First-principles data

formula & space group & theory & result \\
\hline
PtAg5 & Cm & r2SCAN & ε2^inter(0.5 eV) 64; ε2^inter(0.75 eV) 23; ε2^inter(1 eV) 14; ε2^inter(1.25 eV) 12; ε2^inter(1.5 eV) 13; ε2^inter(2 eV) 12 \\
Ga3V8Mo4S24 & P1 & r2SCAN shifted to the HSE06 gap & calculated absorption threshold measured from the band-gap energy 0.11 eV; photon energy at which the direct absorption coefficient reaches 10 μm⁻¹ 1.92 eV; direct absorption coefficient at 589 nm 15 per μm; photovoltaic efficiency limit of a 0.5 μm film from direct optical transitions 26.9 % \\
C8H12BGaIN4S2 & C2/m & r2SCAN+rVV10 & principal EFG component Vzz at the Ga site -8.76 ×10²¹ V/m²; asymmetry parameter η of the Ga EFG tensor 0.72; magnitude of the Ga quadrupole coupling constant 36.2 MHz; highest nuclear quadrupole resonance frequency of gallium 19.6 MHz; principal EFG component Vzz at the B site -1.91 ×10²¹ V/m²; asymmetry parameter η of the B EFG tensor 0.69 \\
Ca3Ni2Ge4 & C2/m & r2SCAN & V/N 20.8 Å^3/atom \\
Mg2Pd3P2 & C2/m & r2SCAN & elastic tensor component C46 0.1 GPa \\
Cu3SnO4 & Cm & HSE06 & calculated electronic band gap 0.00 eV \\
Ti2NiIrCu2Ga2 & P-4m2 & r2SCAN & wavelength of the dip in R(λ) 450 nm; dip reflectance 44 % \\
Co3MnO8 & R-3m & r2SCAN+U+rVV10 & magnitude of the Mn quadrupole coupling constant 19.1 MHz; highest nuclear quadrupole resonance frequency of manganese 5.65 MHz \\